Computed values

According to DFT-PBE, Fe5SiC2 [Fmm2] has a net magnetic moment of 0.29 μB per atom.

At the DFT-PBE level, Cs2MoNaF6 [Fm-3m] (+2.4% biaxial strain in the (111) plane, other dimensions held) shows a net magnetic moment of 0.30 μB per atom.

At the rev-vdW-DF2 level, α-Fe shows a net magnetic moment of 2.14 μB per atom. When it is measured, the saturation moment per atom is 2.22 μB (ground state).

At the DFT (LDA) level, CaCu5-type Ni5La (at 8 GPa) (remark: doubtful) shows a net magnetic moment of 0.00 μB per atom.